First-principles data

At the r2SCAN meta-GGA level, the (010) surface of CuCdVO4 (Cmcm) (ending in 2 O over Cu) shows an outer atoms move out from slab middle (O) of 0.01 Å.

According to r2SCAN with HSE06 band edges, W on Sb's site in Ba2DySbO6 (Fm-3m) (remark: further charges may be stable) has a zero phonon line (hole capture at charge 0) of 3.97 eV, a relaxation energy (hole capture at charge 0) of 0.97 eV, a mean phonon energy (hole capture at charge 0) of 85 meV, a lower bound on the Huang Rhys factor (hole capture at charge 0) of 11.4, a classical barrier to nonradiative capture (hole capture at charge 0) of 2.30 eV and an emission peak if radiative (hole capture at charge 0) of 2.99 eV.